halfway point of the 1/2[11̄1](110) slip path in a random bcc Mo₀.₉₁₇Ti₀.₀₈₃ alloy, no segregation
functional: r²SCAN
remark: rough
fault-normal dilatation: 0.17 Å

GaN (P63mc), inversion domain boundary of the type IDB* on (10-10), with 10×10²⁰ free holes per cm³
functional: r²SCAN
excess volume per unit fault area, ΔV/A: 0.047 Å

AlSb (F4̄3m), (111) ISF, hole concentration 2×10²⁰ cm⁻³
functional: r²SCAN
excess volume per unit fault area, ΔV/A: 0.05 Å

CoAl (Pm-3m), antiphase boundary on (110), with a shift of 1/2[1-11], after sliding sideways from the ideal structure, under 3% tensile strain along the plane's normal, counting the work against that constant stress
functional: r²SCAN
remark: rough
excess volume per unit fault area, ΔV/A: 0.19 Å

ZnTe (F-43m), antiphase boundary on (110), after sliding sideways from the ideal structure, with 10×10²⁰ free holes per cm³
functional: r²SCAN
excess volume per unit fault area, ΔV/A: 0.062 Å

GaAs (F-43m), intrinsic stacking fault on (111), in a short supercell
functional: r²SCAN
excess volume per unit fault area, ΔV/A: 0.034 Å

AuCu₃ (Pm3̄m), CTB on (111), 3% out-of-plane tensile strain, with work against the resulting constant stress counted in the energy
functional: r²SCAN
remark: rough
excess volume per unit fault area, ΔV/A: 0.02 Å

BeO (P6₃mc), I2-type BSF on (0001), 3% out-of-plane tensile strain, with work against the resulting constant stress counted in the energy
functional: r²SCAN
excess volume per unit fault area, ΔV/A: 0.006 Å
potential energy offset for electrons across the fault, cation-face side minus anion-face side: -0.196 eV

intrinsic stacking fault on the (111) plane of an fcc Al₀.₉₁₇Zn₀.₀₈₃ random solid solution, no segregation
functional: r²SCAN
remark: rough
fault-normal dilatation: 0.06 Å

AlRh (Pm3̄m), APB on (110), R = 1/2[11̄1], after in-plane sliding away from the ideal structure
functional: r²SCAN
remark: rough
excess volume per unit fault area, ΔV/A: 0.20 Å

Ru (P63/mmc), I1 stacking fault on (0001), under 3% tensile strain along the plane's normal, counting the work against that constant stress
functional: r²SCAN
remark: rough
excess volume per unit fault area, ΔV/A: 0.04 Å

GaSb (F4̄3m), (111) ISF, hole concentration 10×10²⁰ cm⁻³
functional: r²SCAN
excess volume per unit fault area, ΔV/A: 0.046 Å